Computed values

1. T-phase BFO: HSE06 fit to orders, Monte Carlo (remark: classical, and 386 K with the quantum factor) Néel temperature TN from a fit to HSE06 energies of magnetic orderings 275 K; vs experimental value: BiFeO3 (rhombohedrally distorted perovskite, R3c): Néel temperature = 370 °C
2. Sr2Fe2O5 (Fmmm): HSE06 fit to orders, Monte Carlo (remark: classical, and 636 K with the quantum factor) Néel temperature TN from a fit to HSE06 energies of magnetic orderings 454 K; vs experimental value: Sr2Fe2O5 (Ima2): Néel temperature = 700 K